rev-vdW-DF2 gives ZrSeTe [#187] (on the lattice of MoSeTe) a density of states within about 0.2 eV of the Fermi energy of 0.752 states/eV per atom.
rev-vdW-DF2 gives TiMoTe4 [P-6m2] (+3% biaxial strain in the (0001) plane, other dimensions held) a density of states within about 0.2 eV of the Fermi energy of 0.307 states/eV per atom and a direction-averaged in-plane stress σip (positive for tension) of 3.516 GPa.
r2SCAN+rVV10 predicts that In3Ge2 [#166] has a density of states within about 0.2 eV of the Fermi energy of 0.467 states/eV per atom.
DFT-PBEsol gives La2CoO4 [I4/mmm] (+2.4% biaxial strain in the (001) plane) a density of states within about 0.2 eV of the Fermi energy of 0.423 states/eV per atom, a spin polarization near the Fermi level of -61.80 %, a largest on-site spin moment of 1.468 Bohr magnetons, an elastic strain energy of 11.24 meV per atom and a direction-averaged in-plane stress σip (positive for tension) of 5.728 GPa. In the lab, unstrained La2CoO4 (phase not stated) shows an ordered moment of 2.9 μB (single crystal, for Co, same in both magnetic phases, not corrected for zero-point reduction, neutron diffraction).
DFT-PBEsol predicts that Mn3Ag2Al5 [#123] has a density of states within about 0.2 eV of the Fermi energy of 0.447 states/eV per atom, a spin polarization near the Fermi level of -27.06 % and a largest on-site spin moment of 2.129 Bohr magnetons.
DFT-PBE predicts that CdSbSnBr [#59] (+1.5% uniaxial strain along [010]) has a density of states within about 0.2 eV of the Fermi energy of 0.267 states/eV per atom.
DFT (r2SCAN) predicts that Nb6BiSb [#200] (+4.5% shear strain between [001] and [110]) has a density of states within about 0.2 eV of the Fermi energy of 0.426 states/eV per atom, an elastic strain energy of 8.081 meV per atom and a τ of 3.005 GPa.
DFT-PBE gives Mn3B [#63] (remark: doubtful) a density of states within about 0.2 eV of the Fermi energy of 1.121 states/eV per atom, a modulus of rigidity (Hill average) of 155.3 GPa, an E_VRH of 397.3 GPa, an isotropic Poisson ratio (VRH) of 0.279, a longitudinal acoustic velocity (polycrystalline average) of 8.049 km/s and a S-wave velocity of the polycrystalline material of 4.453 km/s.
DFT (r2SCAN) gives Ca2RuNbO6 [#87] a density of states within about 0.2 eV of the Fermi energy of 0.298 states/eV per atom, a spin polarization near the Fermi level of -99.78 % and a largest on-site spin moment of 0.827 Bohr magnetons.
DFT (LDA) predicts that PtTe2 [#164] (+1% biaxial strain in the (10-10) plane) has a density of states within about 0.2 eV of the Fermi energy of 0.439 states/eV per atom.
rev-vdW-DF2 gives GePb2C3 [#156] a density of states within about 0.2 eV of the Fermi energy of 0.223 states/eV per atom.
DFT-PBE gives NbPbS2 [#194] (remark: doubtful) a density of states within about 0.2 eV of the Fermi energy of 0.387 states/eV per atom.